First-principles data

Crystal, Symmetry, Case, Functional, Remark, Result
Ga₃N₂As, P3m1, (0001)-plane biaxial strain: +1%, r2SCAN, -, density of states within about 0.2 eV of the Fermi energy 0.080 states/eV per atom; strain energy E_s 2.381 meV/atom; mean biaxial stress (tension positive) 2.589 GPa
SnPbSeTe, R3m, pressure: 2 GPa, PET-OMAD-S (machine-learned potential), without LO-TO splitting, highest phonon wavenumber at q = 0 (without LO–TO splitting) 129 1/cm
BiSb₃Se₃Te₃, -, 2D slab, MACE-MPA-0 (machine-learned potential), -, E_form -0.23 eV/atom
Ba2CaZr3O9, Cmmm, -, r2SCAN, -, CBM effective mass 0.52 m₀
B₅N₃P₂, R3m, -, LDA, doubtful: it includes the strain energy of another functional's geometry, E_form -0.68 eV/atom
Zn₃BeTe₄, P3m1, -, LDA, -, calculated band gap E_g 1.44 eV
NiCoGeSi, Pmc2₁, uniaxial strain ε = +1.5% along [100], PBE, -, density of states within about 0.2 eV of the Fermi energy 0.339 states/eV per atom; strain energy E_s 0.287 meV/atom; axial stress under uniaxial loading (tensile positive) 0.413 GPa
Al₂PdNi, P2₁/m, -, SevenNet-0 (machine-learned potential), -, average volume per atom 13.5 Å^3/atom
CuNiTi₂, P2₁/m, uniaxial strain ε = +0.75% along [001], MACE-MPA-0 (machine-learned potential), -, average volume per atom 14.1 Å^3/atom
NbCrSe₄, Cmmm, -, PBE, -, net spin moment 0.45 μB per atom
Co₂NCl, P3m1, lattice parameters set to Co₂NBr values, PBEsol, doubtful, average nearest-neighbor distance ⟨d_NN⟩ 1.955 Å; avg. NN distance at the Cl site (4 neighbors) 2.411 Å
V₂H, C222, (100)-plane biaxial strain: -0.8%, PBE, -, density of states within about 0.2 eV of the Fermi energy 0.676 states/eV per atom; mean magnitude of the group velocity on the Fermi surface 3.304 10⁵ m/s; strain energy E_s 1.331 meV/atom; mean biaxial stress (tension positive) -2.757 GPa